Simulation summary

Calculations on C2H20CdN6O12S2 (space group P-1, #2) with r2SCAN+rVV10 yield an O–H nearest-neighbor distance of 0.98 Å, a N–H nearest-neighbor distance of 1.01 Å, a C–N nearest-neighbor distance of 1.33 Å, an O–S nearest-neighbor distance of 1.47 Å and a Cd–O nearest-neighbor distance of 2.27 Å.